Y2IrPdC [P4/mmm]; r2SCAN; lattice constant a: 4.972 Å; unit-cell edge length c: 3.815 Å
Ti16Al15Ge [I4/mmm]; r2SCAN; lattice constant a: 11.23 Å; unit-cell edge length c: 8.108 Å
InMg₅Zn₂ [Fmmm, No. 69], substitutional Sn impurity at the In site, 1 in every 4 substituted; r2SCAN (remark: doubtful: the k-mesh, or the interpolation on it, may be too coarse); lattice constant a: 9.880 Å; cell length b: 10.20 Å
AuMn₄N₂Ni [P-6m2, No. 187], substitutional Co impurity at the Ni site, 1 in every 4 substituted; r2SCAN; lattice constant a: 2.856 Å; unit-cell edge length c: 12.87 Å; mean distance between the dopant and its 12 nearest neighbours: 2.687 Å; volume change per atom: -0.025 %
N₆Zn [C2, No. 5], substitutional F impurity at the N site (site 4 of 8), 2.78% F doping; HSE06; lattice constant a: 11.16 Å; cell length b: 5.760 Å; unit-cell edge length c: 7.301 Å; mean distance between the dopant and its 2 nearest neighbours: 1.516 Å; volume change per atom: -0.078 %
Ni₄Sb₄Sr₃ [I-42m, No. 121], substitutional La impurity at the Sr site, 1 in every 9 substituted; r2SCAN; lattice constant a: 7.937 Å; unit-cell edge length c: 7.913 Å; mean distance between the dopant and its 8 nearest neighbours: 3.251 Å; volume change per atom: -0.198 %
scheelite-type GeHfO₄, substitutional Co impurity at the Ge site, 1 in every 8 substituted; r2SCAN; lattice constant a: 4.863 Å; unit-cell edge length c: 10.51 Å; mean distance between the dopant and its 4 nearest neighbours: 1.811 Å; volume change per atom: 0.258 %
Ga₂HgPo₄ [I-4, No. 82], substitutional Pb impurity at the Ga site (site 1 of 2), 1 in every 10 substituted; r2SCAN; lattice constant a: 6.417 Å; unit-cell edge length c: 12.35 Å; mean distance between the dopant and its 4 nearest neighbours: 3.075 Å; volume change per atom: 2.123 %
O₁₁SrTa₄ [P6₃22, No. 182], substitutional Mo impurity at the Ta site (site 2 of 2), 1 in every 8 substituted; HSE06; lattice constant a: 6.287 Å; unit-cell edge length c: 12.26 Å; mean distance between the dopant and its 6 nearest neighbours: 1.965 Å; volume change per atom: -0.438 %
Ba₂IrMgO₆ [Fm-3m, No. 225]; PBEsol (remark: not the ground state); lattice constant a: 8.052 Å
TiNb2 [I4/mmm]; r2SCAN; lattice constant a: 3.308 Å; unit-cell edge length c: 9.699 Å; theoretical density: 7.312 g/cm³; mean nearest-neighbor separation: 2.816 Å; closest atom–atom distance: 2.787 Å
CCa₂Co [I-42d, No. 122]; r2SCAN; lattice constant a: 9.902 Å; unit-cell edge length c: 3.585 Å
Al₃In₃P₅Sb [Pm, No. 6]; r2SCAN; lattice constant a: 5.761 Å; cell length b: 4.079 Å; unit-cell edge length c: 12.35 Å
GeSb₂Te₄ [R3m, No. 160], substitutional vanadium impurity at the Sb site (site 2 of 2), 1 in every 8 substituted; r2SCAN+rVV10; lattice constant a: 4.193 Å; unit-cell edge length c: 42.48 Å; mean distance between the dopant and its 6 nearest neighbours: 2.857 Å; volume change per atom: -2.291 %
AuFePd₂ [P4/mmm, No. 123], substitutional Ru impurity at the Fe site, 1 in every 8 substituted; PBEsol; lattice constant a: 2.770 Å; unit-cell edge length c: 7.597 Å; mean distance between the dopant and its 12 nearest neighbours: 2.662 Å; volume change per atom: 0.467 %
AlAs₂In₂P [P3m1, No. 156], substitutional Si impurity at the As site (site 3 of 4), 1 in every 16 substituted; r2SCAN; lattice constant a: 4.155 Å; unit-cell edge length c: 20.55 Å; mean distance between the dopant and its 4 nearest neighbours: 2.522 Å; volume change per atom: -0.107 %
BaBiCu [P-6m2, No. 187]; r2SCAN; lattice constant a: 4.681 Å; unit-cell edge length c: 4.891 Å
CsLaSTe [R3m, No. 160]; HSE06; lattice constant a: 4.519 Å; unit-cell edge length c: 25.58 Å
AgBa₂LiP₂ [P-6m2, No. 187], substitutional Pd impurity at the Li site, 1 in every 4 substituted; r2SCAN; lattice constant a: 4.458 Å; unit-cell edge length c: 8.978 Å; mean distance between the dopant and its 3 nearest neighbours: 2.569 Å; volume change per atom: -0.598 %
B₂CLaPt₂ [I4/mmm, No. 139], substitutional P impurity at the C site, 1 in every 5 substituted; r2SCAN; lattice constant a: 3.915 Å; unit-cell edge length c: 10.93 Å; mean distance between the dopant and its 2 nearest neighbours: 2.000 Å; volume change per atom: 3.317 %
Al₂Fe₃Ga [P4/mmm, No. 123]; PBEsol; lattice constant a: 2.850 Å; unit-cell edge length c: 8.525 Å; theoretical density: 6.981 g/cm³; mean nearest-neighbor separation: 2.457 Å; closest atom–atom distance: 2.457 Å
Co₃MoRu₆ [P3m1, No. 156], substitutional Ir impurity at the Co site (next to 9 Co and 3 Mo), 11.1% Ir doping; PBEsol; lattice constant a: 2.669 Å; unit-cell edge length c: 20.82 Å; mean distance between the dopant and its 12 nearest neighbours: 2.624 Å; volume change per atom: 0.813 %
AlIn₄N₆Sc [C2, No. 5]; r2SCAN; lattice constant a: 4.852 Å; cell length b: 14.59 Å; unit-cell edge length c: 4.881 Å
AsCu₃Te₄ [Pmn2₁, No. 31], substitutional Pb impurity at the As site, 1 in every 4 substituted; r2SCAN; lattice constant a: 8.453 Å; cell length b: 7.275 Å; unit-cell edge length c: 7.001 Å; mean distance between the dopant and its 4 nearest neighbours: 2.889 Å; volume change per atom: 1.735 %
Pt3Cu2 [P-3m1]; r2SCAN; lattice constant a: 2.714 Å; unit-cell edge length c: 10.96 Å
AsPRh [P2₁/c, No. 14]; r2SCAN; lattice constant a: 5.941 Å; cell length b: 5.948 Å; unit-cell edge length c: 5.997 Å; theoretical density: 7.098 g/cm³; mean nearest-neighbor separation: 2.332 Å; lattice angle β of the conventional cell: 112.8 degrees
AgAsCuO₄ [I-4, No. 82]; r2SCAN; lattice constant a: 5.667 Å; unit-cell edge length c: 5.893 Å
ordered Zr₀.₅Ti₀.₅Se₂ [P2/m, No. 10], substitutional W impurity at the Ti site, 1 in every 4 substituted; r2SCAN+rVV10; lattice constant a: 6.135 Å; cell length b: 3.635 Å; unit-cell edge length c: 6.313 Å; mean distance between the dopant and its 6 nearest neighbours: 2.563 Å; volume change per atom: -1.565 %
Mo₂NiRu [P4/mmm, No. 123], substitutional Co impurity at the Ni site, 1 in every 8 substituted; r2SCAN; lattice constant a: 3.792 Å; unit-cell edge length c: 3.810 Å; mean distance between the dopant and its 12 nearest neighbours: 2.679 Å; volume change per atom: -0.068 %
BaGaAl [P4/nmm]; r2SCAN (remark: doubtful: the k-mesh, or the interpolation on it, may be too coarse); lattice constant a: 4.479 Å; unit-cell edge length c: 8.365 Å
alpha-Ga2O3 [R-3c], Zn substituting for Ga, 1 in 16; PBEsol; lattice constant a: 5.013 Å; unit-cell edge length c: 13.48 Å; mean distance between the dopant and its 6 nearest neighbours: 2.067 Å; volume change per atom: 0.455 %
BeCd₃Te₄ [P-43m, No. 215], substitutional Zn impurity at the Cd site, 1 in every 12 substituted; r2SCAN; lattice constant a: 6.302 Å; mean distance between the dopant and its 4 nearest neighbours: 2.672 Å; volume change per atom: -1.294 %